8-formula-unit BaTiO₃ perovskite supercell with 1 Pb substituted for Ba, stress-free, space group R3m, pseudocubic axes a ≤ b ≤ c by r2SCAN+rVV10 (remark: not checked against measurements) → lattice constant a 3.998 Å, lattice constant b 3.998 Å, lattice constant c 3.998 Å, volume per formula unit 63.93 Å³, mean bond angle at the anions that join octahedra 171.8 degrees, largest deviation of a cell angle from 90° 0.2 degrees
perovskite (BaZrO₃)_8 containing 1 Zr-site Al and 1 O-site F, lowest arrangement found, stress-free, space group P4, pseudocubic axes a ≤ b ≤ c by GGA-PBEsol (remark: not checked against measurements; its symmetry isn't settled) → lattice constant a 4.134 Å, lattice constant b 4.134 Å, lattice constant c 4.179 Å, volume per formula unit 71.41 Å³, mean bond angle at the anions that join octahedra 174.3 degrees